Computed values

| formula | symmetry | system | theory | remark | surface energy per unit area [J m⁻²] |
|---|---|---|---|---|---|
| RuNiGeSi(010) | Pmn21, orthorhombic | thickness t = 11.0 Å | r²SCAN | - | 2.36 |
| PtAs2 (platinum arsenide) | C2/m, monoclinic | (001)-oriented surface, thickness t = 16.6 Å | GGA-PBEsol | - | 0.84 |
| AgInTe2 | R3m | (11-20) surface, 6.9 Å film | PW91 | doubtful: it includes the strain energy of another functional's geometry | 0.20 |
| TaMo5 | Cmmm | (010) surface, 20.2 Å film | GGA-PBEsol | doubtful: it includes the strain energy of another functional's geometry | 3.17 |
| α-quartz GeO2(0001) | - | thickness t = 5.7 Å | GGA-PBE | doubtful: it includes the strain energy of another functional's geometry | 1.65 |
| Ga2NP(11-20) | P3m1, trigonal | thickness t = 5.3 Å | GGA-PBE | doubtful: it includes the strain energy of another functional's geometry | 0.56 |
| MgZnO2 | Cm | (010) surface, 6.6 Å film | LDA | - | 1.62 |
| PtNiSi2 (platinum nickel silicide) | Pmn21, orthorhombic | (100)-oriented surface, thickness t = 3.5 Å | PET-OMat-S (machine-learned potential) | - | 1.44 |
| MgCdSSe | P3m1 | (11-20) surface, 8.3 Å film | MACE-MPA-0+D3(BJ) (machine-learned potential) | - | 0.54 |
| Ga4AlPAs4 | Imm2 | (100) surface, 6.0 Å film | r²SCAN | - | 0.84 |
| HfTi3N4 (hafnium titanium nitride) | C2/m, monoclinic | (010)-oriented surface, thickness t = 7.6 Å | GGA-PBEsol | - | 3.03 |
| La-Pd-Ga compound LaPdGa3 | I-4m2, tetragonal | (100)-oriented surface, thickness t = 6.3 Å | MACE-MPA-0 (machine-learned potential) | - | 0.97 |